Simulation summary

| Formula | Theory | Remark | Activation barrier from the separately adsorbed reactants [eV] |
|---|---|---|---|
| the reaction CH3CC* + O* → CH2CC* + OH* on Mo(110) | RPBE//rev-vdW-DF2 | - | 1.87 |
| the reaction (EtCp)* + O* → cyclo[C(CHCH3)CHCHCHCH]* + OH* on Ir(111) | RPBE//rev-vdW-DF2 | the barrier may be too low, as DFT didn't follow the whole path | 1.02 |